Computed values

## Ga3AuLa3Ge2 (space group P-62m)
r2SCAN results
absorption cross section per particle volume (C_abs/V) for a small sphere immersed in water, 400 to 700 nm: 12 μm²/μm³
absorption cross section per particle volume (C_abs/V) for a small sphere immersed in water, 700 to 1350 nm: 3.8 μm²/μm³

## HgAsP (space group P-1)
r²SCAN+rVV10 results
absorption cross section per particle volume (C_abs/V) for a small sphere immersed in water, 400 to 700 nm: 11 μm²/μm³
absorption cross section per particle volume (C_abs/V) for a small sphere immersed in water, 700 to 1350 nm: 9.3 μm²/μm³

## Hg2LiI (space group Cmcm)
r²SCAN+rVV10 results
absorption cross section per particle volume (C_abs/V) for a small sphere immersed in water, 400 to 700 nm: 22 μm²/μm³
absorption cross section per particle volume (C_abs/V) for a small sphere immersed in water, 700 to 1350 nm: 4.5 μm²/μm³

## PdLaGe2 (space group Cmcm)
r2SCAN results
absorption cross section per particle volume (C_abs/V) for a small sphere immersed in water, 400 to 700 nm: 18 μm²/μm³
absorption cross section per particle volume (C_abs/V) for a small sphere immersed in water, 700 to 1350 nm: 6.4 μm²/μm³

## Mn2Hf3Mg (space group P4/mmm)
r2SCAN results
absorption cross section per particle volume (C_abs/V) for a small sphere immersed in water, 400 to 700 nm: 9.9 μm²/μm³
absorption cross section per particle volume (C_abs/V) for a small sphere immersed in water, 700 to 1350 nm: 4.0 μm²/μm³

## Zn3BaSb3 (space group R-3)
r²SCAN+rVV10 results
absorption cross section per particle volume (C_abs/V) for a small sphere immersed in water, 400 to 700 nm: 9.0 μm²/μm³
absorption cross section per particle volume (C_abs/V) for a small sphere immersed in water, 700 to 1350 nm: 8.5 μm²/μm³

## SnPt2Ba2 (space group Immm)
r2SCAN results
absorption cross section per particle volume (C_abs/V) for a small sphere immersed in water, 400 to 700 nm: 20 μm²/μm³
absorption cross section per particle volume (C_abs/V) for a small sphere immersed in water, 700 to 1350 nm: 6.3 μm²/μm³

## Cu2V (space group P6/mmm)
r2SCAN results
absorption cross section per particle volume (C_abs/V) for a small sphere immersed in water, 400 to 700 nm: 12 μm²/μm³
absorption cross section per particle volume (C_abs/V) for a small sphere immersed in water, 700 to 1350 nm: 3.0 μm²/μm³